{"compound": "hcp Cd", "space_group": "P63/mmc", "method": "DFT (r2SCAN)", "total magnetic moment per atom [μB per atom]": 0.00}